Simulation summary

With DFT (r2SCAN), we obtain for an O atom (bonded to 1 In and 3 Zn; 3.30 Å from the defect) at interstitial H (charge -1; as a hydroxyl; nearest metals Zn at 2.5 Å, In at 2.5 Å, Zn at 2.5 Å, In at 2.6 Å and Zn at 2.6 Å) in amorphous InGaZnO$_{4}$ cooled from the melt at 3 K/ps (remark: not checked against measurements; a learned potential made the glass; it may ionize in a larger cell; metals trap two of the electrons, and in HSE06 such forms are almost never as stable as charge +1; includes a lasting rearrangement of the glass; without the cell's charged background, about 0.2 eV higher per unit of positive charge; with the core hole its sign may differ) an initial-state O 1s binding-energy shift (relative to its element's mean in the defect-free film) of -0.21 eV and an initial-state O 1s binding-energy shift (relative to the same atom without the defect) of 0.04 eV.
Calculations on an isolated Ru adatom on one pseudomorphic Ru layer grown on W(110) with DFT-PBEsol (remark: probably depends on the cell's size; the clean slab's structure differs between functionals; the added element's arrangement is assumed) yield a distance to the nearest Ru atom (at the easiest hop's saddle) of 2.33 Å, a height above the clean surface's outermost atom (at the easiest hop's saddle) of 0.23 Å, a Bader charge (at the easiest hop's saddle) of -0.29 e and a magnitude of its Hirshfeld spin moment (at the easiest hop's saddle) of 0.00 μB.
Calculations on a C atom (in C3H8O2Ti; bonded to H, O and 2 C) of the adsorbed product of the step (O)2Ti(OiPr)2* + H2O → (O)2Ti(OH)(OiPr)* + iPrOH (earlier: Ti(OiPr)4 binds at O-H and loses OiPr as iPrOH, then the grafted group loses OiPr as iPrOH to another O-H) on hydroxylated anatase TiO2(001), with 4.7 terminal OH per nm² (coverage 0.78 per nm²) with PBEsol ΔSCF on r²SCAN+rVV10 geometries (remark: its lab check passed, but had no case like this; the real surface's full reconstruction is left out; the product may have lower forms) yield a core-level C 1s binding energy (from the vacuum level of the adsorbate-free surface, calibrated to one measured line) of 291.61 eV.
With optB86b-vdW, we obtain for a ZrSSe/HfSe$_{2}$ van der Waals bilayer in AbC AbC stacking, upper ZrSSe layer with S facing HfSe$_{2}$, Se facing vacuum and Zr in between (sites lettered from the bottom, anions in capitals, strained to a common lattice) (remark: not checked against measurements; sensitive to the choice of valence shells) an interlayer spacing between the facing atomic planes of 2.976 Å.
With rev-vdW-DF2//r²SCAN+rVV10, we obtain for the etch step HBr(g) → Br (on 1 Zr) + H (on 1 O) (HBr splitting its H-Br bond, starting over Zr and O) on hydroxylated monoclinic ZrO$_{2}$($\bar{1}$11) carrying 2.3 on-top (terminal) OH, 2.3 bridging OH and 2.3 H$_{2}$O per square nanometre (1.33 nm² cell) (remark: not checked against measurements) an activation barrier (from the adsorbed state) of 0.09 eV, a transition-state energy (relative to the separated reactants) of -0.29 eV, a reverse barrier of 1.12 eV and an overall barrier (largest rise from any state to a later one) of 0.09 eV.
Calculations on Si on Hf's site near the interface of monoclinic HfO2(001) on amorphous SiO2 (0.4 Å into the monoclinic HfO2 from interface 2, at a site bonded to 7 O) with hybrid DFT (HSE06) (remark: one site in one model; a metastable level; includes a wider rearrangement of the stack; involves a charge at which the stack's own anions bond to each other; this method missed its lab check; includes rebonding) yield a mass-weighted displacement ΔQ between the charge states (+2/+1) of 11.9 amu^½ Å.
With r²SCAN molecular dynamics, we obtain for one impact of a neutral 25 eV Ne atom on clean Si(100)-p(2×2) with buckled dimers (incident along the normal, aimed at a point 0.1 Å from the highest Si atom, on a line that passes 0.10 Å from Si at the top and 1.82 Å from Si 1.4 Å below the top, slab at 0 K, depths below the host's highest atom, negative above it) (remark: the slab is thin for this impact; one trajectory, not a mean) a depth of the projectile (at 0.8 fs) of -3.27 Å, a depth of the projectile (at 5.1 fs) of -2.62 Å, a depth of the projectile (at 9.3 fs) of -1.97 Å, a depth of the projectile (at 13.8 fs) of -1.33 Å, a depth of the projectile (at 17.1 fs) of -0.98 Å and a depth of the projectile (at 29.6 fs) of -0.98 Å.
With HSE06 on r²SCAN geometries, we obtain for an O atom (bonded to 2 In and 2 Ga; 2.32 Å from the defect) at an O vacancy (charge +2; the missing O was bonded to 3 In; nearest metals In at 2.3 Å, In at 2.6 Å, Ga at 2.9 Å, In at 3.3 Å and Ga at 3.4 Å) in amorphous In-Ga oxide (In:Ga = 2:1) (remark: such values missed their lab check; a learned potential made the glass) a quadrupole coupling C_Q of ¹⁷O of 3.22 MHz.